We ran hybrid DFT (HSE06) on Nb2VGa3F18 (P-1) and found that its calculated band gap is 1.33 eV. When a (111) slab of Ti3In intermetallic (Pm-3m) (d_slab = 9.5 Å) is calculated with HSE03, the calculated band gap is 0.00 eV. When β-U2N3 is calculated with rVV10, the calculated band gap is 0.00 eV. When LaZn2GaAl intermetallic (Imm2) is calculated with r²SCAN+SOC, the calculated band gap is 0.00 eV. When a (001) slab of IrRh8 intermetallic (I4/mmm) (d_slab = 5.7 Å) is calculated with DFT (LDA), the calculated band gap is 0.00 eV. When Ge3As2P (C2/m) is calculated with HSE12s, the calculated band gap is 0.95 eV. When the (100) surface of InPS2Se2 (C2) (8.8 Å film) is calculated with HSE12s, the calculated band gap is 2.49 eV. We ran DFT (LDA) on a (311) slab of gray tin (Sn) (9.9 Å film with H-terminated surfaces) and found that its calculated band gap is 0.58 eV. Experiment gives bulk Sn (α, Fd-3m) a band gap of 0.0 eV (300 K). We ran DFT (r2SCAN) on strontium indium oxide (SrIn2O4) (Fd-3m) and found that its calculated band gap is 2.39 eV. Experiment gives SrIn2O4 (tunnel structure, Pnma) a band gap of 3.6 eV. We ran evGW0@PBEsol on magnesium nickel sulfide (Mg2NiS4) (Cmmm) and found that its calculated band gap is 1.42 eV. We ran hybrid DFT (HSE06) on the (010) surface of PbSnSTe (Cm) (8.6 Å film) and found that its calculated band gap is 1.32 eV. When a (0001) thin film of Y3Co2 intermetallic (around 12 angstroms thick, outermost yttrium swapped out for erbium) is calculated with DFT (LDA), the calculated band gap is 0.00 eV.